Simulation summary

1. Zr$_{48}$CoSi$_{15}$ (No. 1): LDA formation energy -0.57 eV/atom
2. Pr$_{2}$MgIr$_{2}$ (No. 71): r²SCAN (remark: 4f moments left out) magnetic moment 0.00 μB/atom